DFT results

GGA-PBEsol run on Ca1 Ge4 In2 Ir4, slab model of the (001) surface, thickness: approx. 13 Å, indexing: ordered cell, substitution: Si for outermost Ge finished: work function φ = 4.92 eV
r²SCAN+rVV10 run on NbCrN [P4/nmm], (101) surface, 11.1 Å film finished: work function φ = 4.33 eV
rev-vdW-DF2 run on S1 Sb4 Te5, neutral Sb vacancy defect (v_Sb) (site 3 of 4) in a sheet, periodic cell with 20 atoms (remark: doubtful) finished: work function φ = 5.36 eV
GGA-PBEsol run on Br6 K2 V1, slab model of the (111) surface, thickness: approx. 12 Å, indexing: ordered cell, substitution: Rb for outermost K finished: work function φ = 5.30 eV
GGA-PBEsol run on orthorhombic Al1 Au1 [Pnma], (010) face, thickness t = 5.3 Å finished: work function φ = 4.25 eV
HSE run on tetragonal Ag2 Au1 S2 [I4/mmm], (101) face, thickness t = 3.6 Å finished: work function φ = 6.05 eV
GGA-PBEsol run on hexagonal Ga1 Sn2 Y6 [P-62m], (10-10) face, thickness t = 21.3 Å finished: work function φ = 3.12 eV
GGA-PBEsol run on tetragonal Ag2 Au1 In1 [I-4m2], (100) face, thickness t = 8.3 Å finished: work function φ = 4.40 eV